Simulation summary

Calculations on a Ga dangling bond (backed by three N) with added F near the interface of SiO2 on the polar faces of GaN (0.7 Å into the GaN from interface 1, the Ga face, (0001), of GaN against SiO2) with r2SCAN (remark: one site in one model; the site was built around H, so may be tight; a lower structure may be missing; not checked against measurements) yield an E_pass (vs. F2 molecules, E_F at GaN midgap, exothermic if negative) of -3.42 eV and a passivation reaction energy (negative if exothermic) from HF, releasing 1/2 H2 (Fermi level at mid-gap of GaN) of -0.60 eV.